Compound & Case & Method & Remark & Isotropic ¹⁹⁵Pt hyperfine coupling a [MHz] \\
\hline
gallium arsenide & point defect Ptᵢ, charge +1, spin 1/2, about C1 symmetry, nucleus: Pt with 3 As at 2.36 to 2.62 Å and 3 Ga at 2.43 to 2.73 Å, part of the defect, 2.36 Å from the atom with the most spin & PBEsol on HSE06 geometries & transition-metal guests' couplings missed their lab check; much of the isotropic part may be the PAW potential's error; the orbital term is left out, and may be large & -258 \\